DFT results

| Compound | System | Functional | Remark | Energy of the transition state less that on the clean surface, both relative to the gas [eV] |
|---|---|---|---|---|
| the reaction RuO3* → RuO2* + O* on Ru(0001) precovered with 3.9 C per nm² | 1.02 nm² cell | rev-vdW-DF2 | this method missed its lab check on clean surfaces' barriers; the search may have missed a lower arrangement of the layer | 0.79 |